Calculated properties

zincblende gallium phosphide [#216], Mg substituting for Ga paired with Cd substituting for Ga (MgGa–CdGa), charge -1, spin 1/2, about Cs symmetry, nucleus: Cd with 4 P at 2.48 to 2.52 Å, part of the defect, 2.52 Å from the atom with the most spin by HSE06 hybrid DFT (remark: the isotropic part lacks core polarization) => cadmium-111 principal hyperfine constant smallest in magnitude 97.1 MHz, cadmium-111 principal hyperfine constant of middle magnitude 184 MHz, largest-magnitude principal value of the ¹¹¹Cd hyperfine tensor 197 MHz
wurtzite gallium nitride [#186], Sn substituting for Ga paired with Cd substituting for Ga (SnGa–CdGa), charge +1, spin 1/2, about Cs symmetry, nucleus: Cd with 4 N at 2.13 to 2.25 Å, part of the defect, 2.25 Å from the atom with the most spin by HSE06 hybrid DFT (remark: the isotropic part lacks core polarization) => cadmium-111 principal hyperfine constant smallest in magnitude 319 MHz, cadmium-111 principal hyperfine constant of middle magnitude 470 MHz, largest-magnitude principal value of the ¹¹¹Cd hyperfine tensor 477 MHz